{"formula": "HfTiSn4Al6", "sg": "I-42m", "xc": "v2-sregTM", "average DOS within approximately ±0.4 eV of the Fermi level [states/eV per atom]": 0.381}
{"formula": "PtWGe", "sg": "#62", "xc": "SCAN+rVV10", "remark": "doubtful: the cell's symmetry or starting geometry may have kept it from a lower structure", "average DOS within approximately ±0.4 eV of the Fermi level [states/eV per atom]": 0.564}
{"formula": "ZrB12", "sg": "#225", "case": "+2.4% biaxial strain in the (111) plane", "xc": "LDA", "average DOS within approximately ±0.4 eV of the Fermi level [states/eV per atom]": 0.106}
{"formula": "Al12Pt3Co", "sg": "#123", "case": "-0.75% biaxial strain in the (001) plane", "xc": "HSE", "average DOS within approximately ±0.4 eV of the Fermi level [states/eV per atom]": 0.301}
{"formula": "Ni3CuHf4Ge8", "sg": "#121", "xc": "r²SCAN", "average DOS within approximately ±0.4 eV of the Fermi level [states/eV per atom]": 0.552}
{"formula": "Fe14MnSi", "sg": "#65", "case": "+2.25% uniaxial strain along [100]", "xc": "r²SCAN", "average DOS within approximately ±0.4 eV of the Fermi level [states/eV per atom]": 0.686, "spin polarization near the Fermi level [%]": -9.01, "maximum local spin moment [Bohr magnetons]": 2.570}
{"formula": "Cu9NiPt2", "sg": "#65", "case": "+3% biaxial strain in the (001) plane", "xc": "WC", "average DOS within approximately ±0.4 eV of the Fermi level [states/eV per atom]": 0.558}
{"formula": "Al2ScSiNO", "sg": "#166", "xc": "GGA-PBEsol", "average DOS within approximately ±0.4 eV of the Fermi level [states/eV per atom]": 0.476}
{"formula": "C4N5Se3", "sg": "#2", "case": "on the lattice of C4N5S3", "xc": "r2SCAN+D3(BJ)-ATM+SOC", "average DOS within approximately ±0.4 eV of the Fermi level [states/eV per atom]": 0.172}
{"formula": "Mn12Ge5", "sg": "#155", "xc": "r²SCAN", "average DOS within approximately ±0.4 eV of the Fermi level [states/eV per atom]": 0.793, "spin polarization near the Fermi level [%]": 3.30, "maximum local spin moment [Bohr magnetons]": 2.796}
{"formula": "Cu5Ru4Co3", "sg": "#156", "xc": "TM", "average DOS within approximately ±0.4 eV of the Fermi level [states/eV per atom]": 0.816, "spin polarization near the Fermi level [%]": -23.35, "maximum local spin moment [Bohr magnetons]": 1.750}
{"formula": "Ga2Cu2ZrHf", "sg": "#187", "case": "P-6m2 order with 75% unlike pairs", "xc": "MGGAC", "average DOS within approximately ±0.4 eV of the Fermi level [states/eV per atom]": 0.474}